First-principles data

Crystal & Symmetry & System & Method & Ionization energy [eV] \\
\hline
B3N2As & Imm2 & (100) surface, 4.3 Å film & DFT (PBE) & 5.71 \\
Sn$_{2}$CGe & P3m1, no. 156 & (11$\bar{2}$0) surface plane, 7.9-Å-thick slab & DFT-LDA & 4.64 \\
orthorhombic ZnSiN2 & Pna21 & (100) surface, 10.5 Å film & DFT (PBEsol) & 5.61 \\
LiGe$_{2}$N$_{3}$ & Cmc2$_{1}$, no. 36 & (110) surface plane, 4.8-Å-thick slab & HSE06+D3(BJ) & 6.13 \\